| crystal | symmetry | system | method | remark | result |
|---|---|---|---|---|---|
| V3WB8 | P6/mmm, hexagonal | - | PBEsol+DMFT | - | theoretical E_g 0.00 eV |
| Y3ScO | R-3m, rhombohedral | - | r2SCAN+rVV10 | - | N(E) within ~0.4 eV of E_F 1.157 states/eV per atom |
| RbMoPO5Cl | P4/nmm, tetragonal | (100)-oriented surface, 9.7 Å film | DFT-PBEsol | - | maximum site-projected spin moment 0.371 Bohr magnetons |
| CuGeNO | Pmc21, orthorhombic | - | SOGGA | - | orientationally averaged electronic relative permittivity ε_r,∞ 5.457; n_avg (long-wavelength limit, mean over directions) 2.336 |
| IrNi5 | Amm2 | (010) surface, 5.1 Å film | DFT-HSE06 | doubtful: it includes the strain energy of another functional's geometry | E_surf 1.97 J/m² |
| MnFe2Ge | F-43m, cubic | (110)-oriented surface, 6.0 Å film | DFT-r2SCAN | - | N(E) within ~0.2 eV of E_F 0.564 states/eV per atom; spin polarization around the Fermi energy -41.68 %; maximum site-projected spin moment 3.945 Bohr magnetons |
| NiV2S4 | C2/m, monoclinic | (010)-oriented surface, 7.9 Å film | DFT-PBEsol | - | N(E) within ~0.2 eV of E_F 0.681 states/eV per atom |
| Rh4PtAl5 | P4/mmm, tetragonal | (110)-oriented surface, 8.3 Å film | DFT-r2SCAN | - | vacuum work function 4.79 eV |
| ordered MoS0.25Se0.25Te1.5 | P1, triclinic | Nb_{Mo} defect (site 2 of 4), 1 in 16 | SevenNet-l3i5 (machine-learned potential) | doubtful: it includes the strain energy of another functional's geometry | energy of substitution -0.54 eV |
| CaMg8Y3 | P3m1, trigonal | C_{i}⁰ defect, 36-atom cell, from the pure elements | DFT-r2SCAN | - | defect formation enthalpy ΔH_f 0.53 eV |
| Y5Bi4Te | I4/m | - | PET-OMat-S (machine-learned potential) | without LO-TO splitting | highest Γ-point phonon frequency 145 cm^-1 |
| B2 CoFe | Pm-3m | In substituting for Fe, 1 in 16 | DFT-PBEsol | - | N(E) within ~0.4 eV of E_F 0.832 states/eV per atom; spin polarization around the Fermi energy -60.48 %; net spin magnetic moment per cell 67.92 Bohr magnetons; maximum site-projected spin moment 2.756 Bohr magnetons |
| K2RbTlCd2Si2S8 | P222, orthorhombic | - | evGW0@r2SCAN | - | theoretical E_g 4.59 eV |
| La2GaTe | Cmcm, orthorhombic | (001)-oriented surface, 13.1 Å film | DFT-HSE06 | - | vacuum work function 2.72 eV |
| Ti10Sn7 | P-31m | - | DFT-PBEsol | without LO-TO splitting | highest Γ-point phonon frequency 297 cm^-1 |
| Si2SO3 | C2, monoclinic | - | DFT-r2SCAN | - | theoretical E_g 5.38 eV |
| RbBrCl2 | P63/mmc, hexagonal | Te_{Br} defect, 1 in 8 | SCAN+rVV10 | - | theoretical largest gap near E_F 1.253 eV; theoretical HOMO-LUMO gap 0.000 eV |
| Hf2NiZnN | P4/nmm, tetragonal | (100)-oriented surface, 11.9 Å film | r2SCAN+SOC | doubtful: it includes the strain energy of another functional's geometry | E_surf 1.74 J/m² |
| ordered SrTe1.5Se1.5 | Cm, monoclinic | - | mTASK | - | effective mass of electrons 0.70 m0 |
| ScTiNi | P-62m, hexagonal | Hf_{Ti} defect, 1 in 9 | DFT-HSE06 | - | N(E) within ~0.4 eV of E_F 0.489 states/eV per atom |
| Mg2NiSi | P63/mmc, hexagonal | - | DFT-HSE06 | - | theoretical E_g 0.00 eV |
| Hf3Fe2In3 | P31m | Cd substituting for In, 1 in 9 | HSE12 | - | N(E) within ~0.4 eV of E_F 0.493 states/eV per atom |
| ordered InP0.8Sb0.2 | Cm, monoclinic | - | DFT-HSE06 | - | theoretical minimum direct band gap 0.724 eV |
| Mn3Si2Te6 | P-31c | neutral Mn vacancy (site 2 of 2), 44-atom cell, from the pure elements | DFT-r2SCAN | not the ground state | defect formation enthalpy ΔH_f 1.60 eV |